Computed values

With PBE, we obtain for cubic CeRe$_{2}$ (111) (No. 227) a surface energy γ of 1.83 J/m².